Calculated properties

GGA-PBEsol gives AuBe5-type ZrCu5 an intrinsic coherence length ξ0 of 362 nm, a λ⟨ω²⟩ of 155 meV², a superconducting gap variation over the Fermi surface of 52 %, a clean-limit London penetration depth of 59 nm and an ω_log of 15.7 meV. GGA-PBEsol predicts that Sr2Ge2Bi (space group Cmmm, No. 65) has an intrinsic coherence length ξ0 of 333 nm, a λ⟨ω²⟩ of 81 meV², a superconducting gap variation over the Fermi surface of 64 %, a clean-limit London penetration depth of 70 nm and an ω_log of 8.8 meV. GGA-PBEsol gives Ba2Hg (space group I4/mmm, No. 139) an intrinsic coherence length ξ0 of 1568 nm, a λ⟨ω²⟩ of 22 meV², a clean-limit London penetration depth of 65 nm, an ω_log of 6.1 meV and a depairing current density Jd of the defect-free crystal of 2 MA/cm². GGA-PBEsol predicts that OsAl (space group Pm-3m) has an intrinsic coherence length ξ0 of 1448 nm, a λ⟨ω²⟩ of 157 meV², a clean-limit London penetration depth of 28 nm and an ω_log of 14.5 meV. GGA-PBEsol gives sudburyite (PdSb) (space group P63/mmc) an intrinsic coherence length ξ0 of 1124 nm, a λ⟨ω²⟩ of 66 meV², a clean-limit London penetration depth of 36 nm and an ω_log of 9.0 meV. GGA-PBEsol predicts that Hf4PtAg (space group P4/mmm) has an intrinsic coherence length ξ0 of 2139 nm, a λ⟨ω²⟩ of 53 meV², a clean-limit London penetration depth of 61 nm and an ω_log of 9.3 meV. GGA-PBEsol gives Ti2ZnN (space group P63/mmc, No. 194) an intrinsic coherence length ξ0 of 835 nm, a λ⟨ω²⟩ of 442 meV², a clean-limit London penetration depth of 64 nm and an ω_log of 21.6 meV. GGA-PBEsol predicts that NaCl-type SnSb has an intrinsic coherence length ξ0 of 738 nm, a λ⟨ω²⟩ of 79 meV², a superconducting gap variation over the Fermi surface of 35 %, a clean-limit London penetration depth of 28 nm and an ω_log of 10.2 meV. GGA-PBEsol gives Heusler ScPd2In (space group Fm-3m, No. 225) an intrinsic coherence length ξ0 of 1436 nm, a λ⟨ω²⟩ of 68 meV², a clean-limit London penetration depth of 42 nm and an ω_log of 8.3 meV. GGA-PBEsol gives FeSi-type AuBe an intrinsic coherence length ξ0 of 167 nm, a λ⟨ω²⟩ of 610 meV², a superconducting gap variation over the Fermi surface of 41 %, a clean-limit London penetration depth of 50 nm and an ω_log of 21.7 meV. GGA-PBEsol gives pyrite-type RhSe2 an intrinsic coherence length ξ0 of 26 nm, a λ⟨ω²⟩ of 267 meV², a superconducting gap variation over the Fermi surface of 73 %, a clean-limit London penetration depth of 68 nm and an ω_log of 13.7 meV. GGA-PBEsol predicts that Ir3Si (space group I4/mcm, No. 140) has an intrinsic coherence length ξ0 of 180 nm, a λ⟨ω²⟩ of 196 meV², a superconducting gap variation over the Fermi surface of 45 %, a clean-limit London penetration depth of 104 nm and an ω_log of 17.4 meV. GGA-PBEsol gives La6YTh (space group P3m1, No. 156) an intrinsic coherence length ξ0 of 17 nm, a λ⟨ω²⟩ of 88 meV², a superconducting gap variation over the Fermi surface of 25 %, a clean-limit London penetration depth of 91 nm and an ω_log of 7.1 meV. GGA-PBEsol predicts that NaPd3H2 (space group Cmmm, No. 65) has an intrinsic coherence length ξ0 of 216 nm, a λ⟨ω²⟩ of 1525 meV², a superconducting gap variation over the Fermi surface of 125 %, a clean-limit London penetration depth of 53 nm and an ω_log of 33.9 meV. GGA-PBEsol predicts that LaRu3B2 (space group P6/mmm) has an intrinsic coherence length ξ0 of 128 nm, a λ⟨ω²⟩ of 375 meV², a superconducting gap variation over the Fermi surface of 84 %, a clean-limit London penetration depth of 56 nm and an ω_log of 14.0 meV. GGA-PBEsol predicts that La3BiN (space group Pm-3m, No. 221) has an intrinsic coherence length ξ0 of 84 nm, a λ⟨ω²⟩ of 188 meV², a superconducting gap variation over the Fermi surface of 39 %, a clean-limit London penetration depth of 54 nm and an ω_log of 9.3 meV. GGA-PBEsol predicts that Li3Au (space group Fm-3m, No. 225) has an intrinsic coherence length ξ0 of 522 nm, a λ⟨ω²⟩ of 221 meV², a superconducting gap variation over the Fermi surface of 51 %, a clean-limit London penetration depth of 43 nm and an ω_log of 6.2 meV. GGA-PBEsol gives Nb3ReCo2 (space group Fmm2, No. 42) an intrinsic coherence length ξ0 of 32 nm, a λ⟨ω²⟩ of 305 meV², a superconducting gap variation over the Fermi surface of 29 %, a clean-limit London penetration depth of 74 nm, an ω_log of 17.1 meV and a depairing current density Jd of the defect-free crystal of 58 MA/cm². GGA-PBEsol predicts that LaTh2 (space group P-3m1, No. 164) has an intrinsic coherence length ξ0 of 53 nm, a λ⟨ω²⟩ of 71 meV², a superconducting gap variation over the Fermi surface of 66 %, a clean-limit London penetration depth of 55 nm and an ω_log of 7.7 meV. GGA-PBEsol predicts that petříčekite (CuSe2) has an intrinsic coherence length ξ0 of 714 nm, a λ⟨ω²⟩ of 101 meV², a clean-limit London penetration depth of 50 nm and an ω_log of 11.7 meV. GGA-PBEsol gives ThOs2 (space group Fd-3m) an intrinsic coherence length ξ0 of 46 nm, a λ⟨ω²⟩ of 113 meV², a superconducting gap variation over the Fermi surface of 54 %, a clean-limit London penetration depth of 91 nm and an ω_log of 9.7 meV. GGA-PBEsol gives Pb3Sb2 (space group R-3m) an intrinsic coherence length ξ0 of 500 nm, a λ⟨ω²⟩ of 29 meV², a superconducting gap variation over the Fermi surface of 57 %, a clean-limit London penetration depth of 84 nm and an ω_log of 4.1 meV. GGA-PBEsol gives AsTe (space group Fm-3m, No. 225) an intrinsic coherence length ξ0 of 156 nm, a λ⟨ω²⟩ of 139 meV², a superconducting gap variation over the Fermi surface of 39 %, a clean-limit London penetration depth of 24 nm, an ω_log of 11.3 meV and a depairing current density Jd of the defect-free crystal of 113 MA/cm². GGA-PBEsol gives LaAuSb2 (space group P4/nmm, No. 129) an intrinsic coherence length ξ0 of 754 nm, a λ⟨ω²⟩ of 66 meV², a superconducting gap variation over the Fermi surface of 110 %, a clean-limit London penetration depth of 55 nm and an ω_log of 9.1 meV. GGA-PBEsol gives Ti3Nb3HgIn (space group Pmm2) an intrinsic coherence length ξ0 of 170 nm, a λ⟨ω²⟩ of 197 meV², a superconducting gap variation over the Fermi surface of 38 %, a clean-limit London penetration depth of 67 nm and an ω_log of 15.6 meV. GGA-PBEsol gives MAX-phase Hf2SnN an intrinsic coherence length ξ0 of 1235 nm, a λ⟨ω²⟩ of 410 meV², a clean-limit London penetration depth of 42 nm and an ω_log of 19.7 meV. GGA-PBEsol predicts that ThPb3 (space group Pm-3m) has an intrinsic coherence length ξ0 of 259 nm, a λ⟨ω²⟩ of 48 meV², a superconducting gap variation over the Fermi surface of 22 %, a clean-limit London penetration depth of 39 nm and an ω_log of 7.0 meV. GGA-PBEsol gives Hf2Hg (space group I4/mmm, No. 139) an intrinsic coherence length ξ0 of 73 nm, a λ⟨ω²⟩ of 96 meV², a superconducting gap variation over the Fermi surface of 42 %, a clean-limit London penetration depth of 65 nm and an ω_log of 8.3 meV. GGA-PBEsol gives Ti6IrPb (space group Pm-3) an intrinsic coherence length ξ0 of 39 nm, a λ⟨ω²⟩ of 202 meV², a superconducting gap variation over the Fermi surface of 56 %, a clean-limit London penetration depth of 100 nm and an ω_log of 11.7 meV. GGA-PBEsol gives LaCuSnH (space group P-3m1, No. 164) an intrinsic coherence length ξ0 of 4836 nm, a λ⟨ω²⟩ of 585 meV², a clean-limit London penetration depth of 65 nm and an ω_log of 15.7 meV. GGA-PBEsol gives ordered Ta0.5Nb0.5 (space group Cmmm, No. 65) an intrinsic coherence length ξ0 of 34 nm, a λ⟨ω²⟩ of 270 meV², a superconducting gap variation over the Fermi surface of 23 %, a clean-limit London penetration depth of 32 nm and an ω_log of 13.4 meV. GGA-PBEsol gives Y4AsS3 (space group I4/mmm, No. 139) an intrinsic coherence length ξ0 of 1046 nm, a λ⟨ω²⟩ of 184 meV², a clean-limit London penetration depth of 42 nm and an ω_log of 16.6 meV.